{"compound": "amorphous-phase Zn2SiO4", "system": "reaction Si-O + NH3 → Si-NH2 + H-O of one molecule with one Si-O bond, attack at Si 4-fold coordinated by O, leaving O linked to 1 Si and 2 Zn at 119° and 123° to the reacting bond, one 1.65 Å bond chosen for low product energy", "method": "transition-state theory on r2SCAN+rVV10", "remark": "not checked against measurements; a learned potential made the glass; other bonds change too; the search is unsure in glasses with a metal; rough, as the saddle's unstable mode wasn't resolved; no tunnelling or back reaction", "log₁₀ of the pseudo-first-order rate constant per bond in s⁻¹, in equilibrium with gas at 1 bar and 400 °C": -8.6, "log₁₀ of the pseudo-first-order rate constant per bond in s⁻¹, in equilibrium with gas at 1 bar and 900 °C": -3.0}
{"compound": "amorphous Y2Si2O7", "system": "reaction Si-O + HF → Si-F + H-O of one molecule with one Si-O bond, at one 1.57 Å bond picked for a low transition state, with the attacked Si bonded to 4 O, and the leaving O to 1 Si and 2 Y at angles of 125° and 140° to the bond", "method": "transition-state theory on r2SCAN+rVV10", "remark": "not checked against measurements; a learned potential made the glass; other bonds change too; may be several orders of magnitude too high; the search is unsure in glasses with a metal; the highest of 2 saddles; the attacked bond doesn't fully break; no tunnelling or back reaction", "log₁₀ of the pseudo-first-order rate constant per bond in s⁻¹, in equilibrium with gas at 1 bar and 25 °C": 5.5}
{"compound": "amorphous-phase Hf2Si2O5N2", "system": "reaction Si-N + HBr → Si-Br + H-N of one molecule with one Si-N bond, at one 1.75 Å bond picked for a low transition state and as typical, with the attacked Si bonded to 2 O and 2 N, and the leaving N to 3 Si at angles of 110° and 120° to the bond", "method": "transition-state theory on r2SCAN+rVV10", "remark": "not checked against measurements; a learned potential made the glass; other bonds change too; the search is unsure in glasses with a metal; the attacked bond doesn't fully break; a higher saddle may lie on the way; no tunnelling or back reaction", "log₁₀ of the pseudo-first-order rate constant per bond in s⁻¹, in equilibrium with gas at 1 bar and 400 °C": -8.7, "log₁₀ of the pseudo-first-order rate constant per bond in s⁻¹, in equilibrium with gas at 1 bar and 900 °C": -2.9}
{"compound": "amorphous-phase Al3O3N", "system": "reaction Al-N + NH3 → Al-NH2 + H-N of one molecule with one Al-N bond, scission of one typical 1.91 Å bond, first shell of attacked Al: 1 O + 3 N, of departing N: 4 Al, Al–N–Al angles involving this bond 87°, 113° and 114°", "method": "transition-state theory on r2SCAN+rVV10", "remark": "not checked against measurements; a learned potential made the glass; other bonds change too; the search is unsure in glasses with a metal; the attacked bond doesn't fully break; no tunnelling or back reaction", "log₁₀ of the pseudo-first-order rate constant per bond in s⁻¹, in equilibrium with gas at 1 bar and 400 °C": -21.0, "log₁₀ of the pseudo-first-order rate constant per bond in s⁻¹, in equilibrium with gas at 1 bar and 900 °C": -10.1}
{"compound": "amorphous-phase ZnSnO3", "system": "reaction Sn-O + NH3 → Sn-NH2 + H-O of one molecule with one Sn-O bond, for a single typical 2.03 Å bond, target Sn 6-fold coordinated by O, leaving O attached to 1 Zn and 2 Sn at 106° and 128° to the bond", "method": "transition-state theory on r2SCAN+rVV10", "remark": "not checked against measurements; a learned potential made the glass; other bonds change too; may be several orders of magnitude too high; the search is unsure in glasses with a metal; rough, as the saddle's unstable mode wasn't resolved; the energy may include a settling of the glass; a higher saddle may lie on the way; no tunnelling or back reaction", "log₁₀ of the pseudo-first-order rate constant per bond in s⁻¹, in equilibrium with gas at 1 bar and 25 °C": -39.8}